PBE+U run on F12 Fe3 Sb1 (space group Im-3m) finished: E_form = -2.63 eV per atom
PBEsol run on As1 In4 P2 Sb1 (space group Pmm2) (remark: doubtful: it includes the strain energy of another functional's geometry) finished: E_form = -0.14 eV per atom
PBEsol run on ZrTi3Si4 (zirconium titanium silicide) (space group P21/m) finished: E_form = -0.87 eV per atom
PBE run on Dy3CrPt2Sb3 (dysprosium chromium platinum antimonide) (space group I41md) finished: E_form = -0.72 eV per atom
LDA run on cadmium pyroantimonate (space group Fd-3m) (remark: doubtful: it includes the strain energy of another functional's geometry) finished: E_form = -1.67 eV per atom
PET-OMat-S (machine-learned potential) run on CaTi2S4 (space group I41/amd) finished: E_form = -1.48 eV per atom
rev-vdW-DF2 run on PtNi2 intermetallic (space group I4/mmm) finished: E_form = -0.03 eV per atom
PET-OMat-S (machine-learned potential) run on Ni2CuSb (nickel copper antimonide) (space group Fm-3m) finished: E_form = -0.08 eV per atom
PBEsol run on GeSiCSn (space group P3m1) finished: E_form = 0.49 eV per atom
PBEsol+D3(BJ) run on Al1 As1 Ga2 Sb2 (space group P3m1) (remark: doubtful: it includes the strain energy of another functional's geometry) finished: E_form = -0.09 eV per atom
PBEsol run on Sr2SnPbO6 (strontium tin lead oxide) (space group I4/m) finished: E_form = -2.06 eV per atom
PBE+D3(BJ) run on InGaSe2 (indium gallium selenide) (space group P-6m2) finished: E_form = -0.50 eV per atom
PBEsol run on C2 Si1 Zr1 (space group Pm) finished: E_form = -0.26 eV per atom
optB88-vdW run on tantalum diselenide (space group P63/mmc) finished: E_form = -0.84 eV per atom
LAK run on Ba3TaHf2O9 (space group P4/mmm) (remark: doubtful: it includes the strain energy of another functional's geometry) finished: E_form = -3.53 eV per atom
PBE run on PrNi4Bi12 intermetallic (space group Im-3) finished: E_form = -0.11 eV per atom